Computed values

Q: What does MACE-MPA-0 (machine-learned potential) give for MoGaO$_4$ (I4$_1$/a)?
A: The θ$_D$ from elastic constants is 501.1 K.

Q: What does PBEsol give for the (11-20) surface of V2AlN (R-3m) (4.3 Å film)?
A: The surface energy γ is 2.46 J m-2.

Task: estimate the rev-vdW-DF2 result for neutral v$_\text{W}$ (site 1 of 2) in VW$_3$Cr$_2$B$_4$ (C2) (30-atom simulation cell, with respect to the elemental phases) (remark: doubtful: it includes the strain energy of another functional's geometry).
Answer: formation enthalpy 2.94 eV

Task: estimate the HISS result for ZrW$_4$Mo$_5$(101) (P4/mmm) (film 12.4 angstroms in thickness).
Answer: DOS within ~0.2 eV of E$_F$ 0.458 states/eV per atom

Q: What does LDA give for Sc$_\text{W}$ in ε-Fe2N-type W$_2$C (1 of 18 replaced)?
A: The DOS within ~0.4 eV of E$_F$ is 0.505 states/eV per atom.

Q: What does r2SCAN give for Pb$_2$CdSnTe$_4$(110) (P4mm) (film 6.3 angstroms in thickness)?
A: The mean NN distance is 2.944 angstrom, the geometric slab thickness excluding atomic radii is 3.483 angstrom and the shortest nearest-neighbor distance is 2.857 angstrom.

Q: What does HSE06 give for Nb$_2$GaN(11$\bar{2}$0) (P6$_3$/mmc) (film 7.8 angstroms in thickness) (remark: doubtful: it includes the strain energy of another functional's geometry)?
A: The surface energy γ is 1.99 J m-2.

Task: estimate the HSE06 result for Mg$_3$SnSe$_4$(100) (I$\bar{4}$2m) (film 15.4 angstroms in thickness).
Answer: ionization potential 5.69 eV

Q: What does MS-PBEl give for Sr$_2$Sn$_2$ZnCdSb$_4$ (Cm)?
A: The DOS within ~0.4 eV of E$_F$ is 0.166 states/eV per atom.

Q: What does LAK give for the (110) surface of LiAlTe2 (I-42d) (6.7 Å film)?
A: The ionization potential is 5.80 eV.

Task: estimate the rMS-RPBEl result for Y$_8$Al(110) (I4/mmm) (film 22.1 angstroms in thickness) (remark: doubtful: it includes the strain energy of another functional's geometry).
Answer: surface energy γ 0.98 J m-2

Q: What does r2SCAN+rVV10 give for La$_2$Ni$_9$Si (Cmmm)?
A: The DOS within ~0.4 eV of E$_F$ is 0.854 states/eV per atom.

Task: estimate the PET-OMat-S (machine-learned potential) result for InAlS$_2$ (P$\bar{1}$).
Answer: shear modulus (VRH average) 7.08 GPa, aggregate Young's modulus Y (VRH) 18.35 GPa, Voigt-Reuss-Hill Poisson ratio ν$_{VRH}$ 0.295, polycrystalline longitudinal elastic wave velocity v$_l$ 2.735 km/s, S-wave velocity of the polycrystalline material 1.475 km/s and θ$_D$ from elastic constants 164.9 K

Q: What does r2SCAN+rVV10 give for the (100) surface of RhCo2Pt (I-4m2) (7.4 Å film)?
A: The net spin moment is 1.40 μ_B/atom.

Q: What does r2SCAN give for Mg$_3$AlCd$_{17}$Te$_{21}$ (Cm)?
A: The lattice parameter a is 8.005 angstrom, the unit-cell parameter b is 13.96 angstrom and the unit-cell edge length c is 26.47 angstrom.

Task: estimate the PBEsol result for SnSi$_6$Ge$_5$ (P1) (remark: doubtful: the cell and its end members may not have kept one structure).
Answer: formation energy referenced to the P21 phases of SiGe and SnSi 13.31 meV/atom

Q: What does PBEsol give for neutral v$_\text{V}$ in VMo$_2$ (Cmcm) (Mo-rich case, periodic cell with 36 atoms)?
A: The formation enthalpy is 3.50 eV.

Task: estimate the rev-vdW-DF2 result for Mo$_\text{Ti}$ in TiNb$_2$Cu (P4mm) (1 of 8 replaced).
Answer: DOS within ~0.4 eV of E$_F$ 0.999 states/eV per atom

Task: estimate the HSE06 result for a neutral Si vacancy (next to 1 Ge, 4 Si, 3 Ta and 2 Ti) in Ti2Ta2Ge3Si5 (C2) (24-atom cell).
Answer: DOS within ~0.4 eV of E$_F$ 0.316 states/eV per atom

Task: estimate the LDA result for ZnGaNO (Pmc2$_1$).
Answer: volume 11.3 Å3/atom

Task: estimate the HSEsol result for Au$_\text{Cu}$ (site 3 of 4) in HfZrCu$_6$ (Pmm2) (1 of 24 replaced).
Answer: DOS within ~0.4 eV of E$_F$ 0.380 states/eV per atom

Q: What does TASK give for a neutral H interstitial in ThIrSi3 (I4mm) (25-atom cell)?
A: The DOS within ~0.4 eV of E$_F$ is 0.310 states/eV per atom.

Q: What does vdW-DF-cx give for Ti$_3$Nb(010) (Amm2) (film 9.5 angstroms in thickness) (remark: doubtful: it includes the strain energy of another functional's geometry)?
A: The surface energy γ is 2.28 J m-2.

Task: estimate the PET-OMat-S (machine-learned potential) result for MgCd$_3$Hf$_4$Bi$_4$ (Amm2).
Answer: bulk modulus B$_0$ 61 GPa